DFT results

formula; symmetry; case; functional; remark; result
AlGaIn₂O₄; P312; -; optB88-vdW; doubtful: it includes the strain energy of another functional's geometry; energy relative to the P3̄m1 ordering -4.055 meV per atom
vanadium pentoxide; -; 2D sheet, +3% uniaxial strain along a shortest lattice vector; hybrid DFT (HSE06); -; computed minimum vertical band gap 3.930 eV
Li₃Mn₃O₈Sb; C2/m; +3.6% biaxial strain in the (001) plane; MACE-MPA-0 (machine-learned potential); -; "strain-induced change in total energy 14.81 meV per atom; average in-plane normal stress (+ tensile, − compressive) 5.520 GPa"
O₆PbSn₂Sr; P4/mmm; -; DFT (PBEsol); doubtful; direction-averaged hole mass mh (harmonic mean) 1.315 mₑ